Calculated properties

Compound; System; Functional; Remark; Energy of the transition state less that on the clean surface, both relative to the gas [eV]
reaction Ru(CH2CHCHCH2)(PhEt)* → Ru(CH2CHCHCH)(PhEt)* + H* on Ru(10-15) precovered with 1.2 PhEt per nm²; 1.69 nm² cell, PhEt: ethylbenzene; optB88-vdW//rev-vdW-DF2; "the same calculation in rev-vdW-DF2 missed its lab check on clean surfaces' barriers; it binds differently on the clean surface"; -0.71